Computed values

With PBEsol, we obtain for a (110)-oriented surface of beta-dimagnesium silicide (4.5 Å film) an electron affinity of 3.28 eV.

Calculations on zinc incorporated on the lithium sublattice in rhombohedral lithia in R-3m (under +1.6% of biaxial strain in the (111) plane, 1 in 16) with PBEsol+D3(BJ) (remark: doubtful: the moment doesn't fit the electron count, so bands are partly filled on this k-mesh) yield a total magnetic moment per cell of 0.531 μ_B and a largest on-site spin moment of 0.104 μ_B.

Calculations on a neutral Ge vacancy in simple cubic Ge in Pm-3m (32-atom cell, from the pure elements) with r2SCAN yield a formation energy of 0.54 eV. Measurements on Ge (Fd-3m) find a vacancy formation energy of 2 eV (quenching).

Calculations on germanium incorporated on the arsenic sublattice (site 4 of 5) in rhombohedral Al7P2As5 in R3m (1 in 15) with PBE yield an energy of substitution of 1.89 eV.

With PBE, we obtain for a (11-20)-oriented surface of rhombohedral Zn5SSe2Te2 in R3m (8.3 Å film) a ⟨d_NN⟩ of 2.441 Å, a slab thickness between the outermost nuclei of 7.125 Å and a smallest interatomic separation of 2.286 Å.

With HSE06@PBE, we obtain for monoclinic indium aluminum phosphide In3Al5P8 in Cm a calculated maximum gap around the Fermi energy of 2.172 eV and a calculated HOMO-LUMO energy gap ΔE_HL of 2.172 eV.

With LDA, we obtain for bismuth incorporated on the tin sublattice in hexagonal intermetallic Ag3Sn in P-6m2 (11.1% Bi) an a of 3.025 Å, a c lattice constant of 9.235 Å, an average distance from the dopant site to its 12 nearest neighbors of 3.042 Å and a volume change per atom of 1.289 %.

With PET-MAD-S 1.6+D3(BJ) (machine-learned potential), we obtain for rhombohedral aluminum indium nitride AlInN2 in R3m a volume of 12.8 Å3/atom.